| formula | space group | method | minimum Ta–Ni interatomic distance [Å] | minimum Ni–Pt interatomic distance [Å] |
|---|---|---|---|---|
| TaNi2Pt | Cmcm | r2SCAN | 2.54 | 2.58 |